Computed values

Ba6SrMg2Ca3 in Imm2, no. 44 was studied in r²SCAN, where its heat of formation equals 0.0 eV per atom.
Within HSE06, Mg3CdTeS3 in R3m (+1% uniaxial strain along [11-20]) is found to have a theoretical energy band gap of 2.5 eV.
Within PBEsol, zinc-blende GaN in F-43m, no. 216 is found to have a largest normal-mode wavenumber at the simulation cell's Brillouin-zone center of 668.9 1/cm.
HfAg2 in P4/nmm, no. 129 was studied in LDA, where its heat of formation equals -0.1 eV per atom.
Within HSE06, YPd2Al in R-3m, no. 166 (remark: doubtful: it includes the strain energy of another functional's geometry) is found to have a heat of formation of -1.1 eV per atom.
Na3Sc2AlSb3H3 in R3, no. 146 was studied in PBEsol (remark: doubtful), where its average high-frequency dielectric constant equals 11.56 and its long-wavelength index of refraction (isotropic average) equals 3.401.
LaAuSn in P63mc (+1% biaxial strain in the (0001) plane) was studied in LDA (remark: doubtful: the average over energy may be far from the value at the Fermi level itself, and can even change the other way), where its D(E) averaged from about 0.2 eV below to about 0.2 eV above EF equals 0.241 states/eV per atom.
Co2GaGe2 in P-3m1, no. 164 was studied in vdW-DF-C09, where its D(E) averaged from about 0.2 eV below to about 0.2 eV above EF equals 0.336 states/eV per atom.